Ni5ZnGa2 (Cmmm) by DFT-r2SCAN → bulk modulus 188 GPa
Al2O3(0001) [R-3c]/Ge4As2Te7(0001) [R-3m] interface by r2SCAN+rVV10 → work of separation 0.493 J/m², shortest distance across 2.92 Å, interface dipole 0.970 eV
GaF3(0001) [R-3c]/CdTe(111)B [F-43m] interface by r2SCAN+rVV10 → work of separation 0.887 J/m², shortest distance across 2.14 Å, interface dipole 2.72 eV
SrF2(110) [Fm-3m]/Bi2S3(100) [Pnma] interface by r2SCAN+rVV10 with HSE06 band edges → valence offset (film less substrate) -3.21 eV, conduction offset (film less substrate) 4.23 eV
Fm-3m Pt(111) on P4/nmm BaHI(001) by r2SCAN+rVV10 → shortest distance across 2.63 Å, interface dipole 1.03 eV
Cu(110) [Fm-3m]/CuI(110) [F-43m] interface by r2SCAN+rVV10 with HSE06 band edges (remark: this method failed a lab check: a barrier's change between two metals on one substrate) → electron barrier 1.42 eV, hole barrier 1.14 eV
SrF2(111) [Fm-3m]/HfO2(100) [P42/nmc] interface, lattice match 2 by r2SCAN+rVV10 → work of separation 1.32 J/m², shortest distance across 2.14 Å, interface dipole -0.524 eV
Co2FeAl(100) [Fm-3m]/Sr3Sn2O7(100) [Cmcm] interface by r2SCAN+rVV10 with HSE06 band edges (remark: this method failed a lab check: a barrier's change between two metals on one substrate) → electron barrier 0.189 eV, hole barrier 3.94 eV
Fm-3m TbAs(100) on Fm-3m CaSe(100) by r2SCAN+rVV10 (remark: this method failed a lab check: work of separation) → work of separation 1.39 J/m²
Pt2Si(101) [I4/mmm]/ZnS(110) [F-43m] interface by r2SCAN+rVV10 (remark: this method failed a lab check: work of separation) → work of separation 1.03 J/m²
O-doped Cu at 550 K by DFT-r2SCAN → free energy of segregation to grain boundaries -0.853 eV, segregation energy at the deepest site -1.21 eV, volume added per dissolved atom 11.5 Å³
V2B (I4/mcm, tetragonal) by DFT-r2SCAN → formation energy -0.6 eV per atom
B2 MgPd, (111) surface by DFT-r2SCAN → work function 4.0 eV
Ti8Pt5Be11 (Pmm2, orthorhombic) by DFT-r2SCAN (remark: the magnetic order is undecided) → magnetic moment 0.0 μB per atom
ZrRu(100) [Pm-3m]/AlGaN2(010) [Pmc21] [wurtzite (10-10)] interface by r2SCAN+rVV10 with HSE06 band edges (remark: this method failed a lab check: a barrier's change between two metals on one substrate) → electron barrier 1.31 eV, hole barrier 3.07 eV
TaNiAl (Cmcm, orthorhombic) by DFT-r2SCAN → shear modulus 126 GPa, Young's modulus 313 GPa
Al(110) [Fm-3m]/YScO3(001) [Pnma] interface by r2SCAN+rVV10 (remark: this method failed a lab check: work of separation) → work of separation 1.82 J/m²
HgIn(01-12) [R-3m]/K2Te(111) [Fm-3m] interface by r2SCAN+rVV10 → shortest distance across 3.23 Å, interface dipole 2.12 eV
Zr3P (P42/n, tetragonal), (310) surface by DFT-r2SCAN → work function 3.2 eV
TiGe2(111) [Fddd]/AlN(10-10) [P63mc] interface by r2SCAN+rVV10 (remark: this method failed a lab check: work of separation) → work of separation 1.41 J/m²
single-layer WSSe (Se side down) supported on Nb2CS2 by r2SCAN+rVV10 with HSE06 band edges (remark: this method failed a lab check: a barrier's change between two contacts, against spectra) → electron barrier 1.94 eV, hole barrier -0.0121 eV
MgBr2(0001) [P-3m1]/MgAl2C2(0001) [P-3m1] interface by r2SCAN+rVV10 with HSE06 band edges → valence offset (film less substrate) -3.84 eV, conduction offset (film less substrate) -0.909 eV
BaF2(110) [Fm-3m]/InTaO4(110) [P2/c] interface by r2SCAN+rVV10 with HSE06 band edges → valence offset (film less substrate) -1.65 eV, conduction offset (film less substrate) 1.83 eV
In0.3125Ga0.6875N/Al0.875Ga0.125N, (0001) orientation, at the in-plane lattice constant of In0.0625Ga0.9375N by HSE06 + SOC → electron barrier from the first layer into the second 1.92 eV, theoretical first layer's gap 1.96 eV, theoretical second layer's gap 4.66 eV
WSe2(0001) [P63/mmc]/GeSb2Te4(0001) [R-3m] interface by r2SCAN+rVV10 → work of separation 0.282 J/m², shortest distance across 3.59 Å, interface dipole -0.0138 eV
a-P0.8Al0.2O2.3/GaN by r2SCAN with hybrid band edges (remark: a learned potential made the glass) → hole barrier 1.19 eV
SrCl2(111) [Fm-3m]/Te2O5(10-1) [P21] interface by r2SCAN+rVV10 → work of separation 0.448 J/m², shortest distance across 2.68 Å, interface dipole 0.240 eV
BaF2(111) [Fm-3m]/Rb2S3(110) [Cmc21] interface by r2SCAN+rVV10 → work of separation 0.236 J/m², shortest distance across 2.69 Å, interface dipole 0.205 eV
ZrTe2(0001) [P-3m1]/Cu(111) [Fm-3m] interface by r2SCAN+rVV10 → work of separation 1.15 J/m², shortest distance across 2.53 Å, contact potential 0.00472 eV
V(110) on Ta2O5(111) (B-type pentoxide structure) by r2SCAN+rVV10 with HSE06 band edges → electron barrier 0.493 eV
CoSi2(111) [Fm-3m]/Ru7B3(0001) [P63mc] interface by r2SCAN+rVV10 → work of separation 4.80 J/m², shortest distance across 2.37 Å, contact potential 0.528 eV
KI(100) [Fm-3m]/KCl(100) [Fm-3m] interface by r2SCAN+rVV10 with HSE06 band edges → valence offset (film less substrate) 1.34 eV, conduction offset (film less substrate) -0.545 eV